- Ru₅V₄Zn (space group R3̄m): r2SCAN bulk modulus B 254 GPa
- antimony telluroiodide (space group C2/m): r2SCAN+rVV10 bulk modulus B 20 GPa
- MgMnPd₆ (space group I4mm): r2SCAN bulk modulus B 151 GPa
- potassium strontium carbonate fluoride (space group P6̄m2): r2SCAN bulk modulus B 50 GPa
- Se₅Sn₆ (space group C2/m): r2SCAN+rVV10 bulk modulus B 37 GPa
- C₂SiZr₄ (space group Cmcm): r2SCAN bulk modulus B 168 GPa
- ErInPd (space group P6̄2m): r2SCAN bulk modulus B 100 GPa
- BaCu (space group Cmcm): r2SCAN+rVV10 bulk modulus B 15 GPa